First-principles data

Q: What does OFR2 give for LaNaRb2F6 (space group I4/m) (remark: doubtful: it includes the strain energy of another functional's geometry)?
A: The formation energy from the elements is -3.27 eV/atom.

Q: What does GGA-PBEsol give for Sc2Mn3Al (space group R-3m)?
A: The formation energy from the elements is -0.24 eV/atom.

Task: estimate the DFT-LDA result for SnCu2Sr (space group P63/mmc) (remark: doubtful: it includes the strain energy of another functional's geometry).
Answer: formation energy from the elements -0.27 eV/atom

Q: What does SevenNet-0 (machine-learned potential) give for Sn3In5Au4 (space group R3m)?
A: The formation energy from the elements is -0.23 eV/atom.